DFT results

When HgS (P3221) is measured, the band gap is 2.1 eV (red form). alpha-HgS was studied in GW (G0W0@PBE), where its calculated bandgap equals 1.98 eV.